{"formula": "CsI6PuSn", "sg": "P312", "xc": "r²SCAN+U", "atomic volume [Å³ per atom]": 54.1}
{"formula": "FeGaTa", "sg": "P-62m", "xc": "r2SCAN", "atomic volume [Å³ per atom]": 14.2}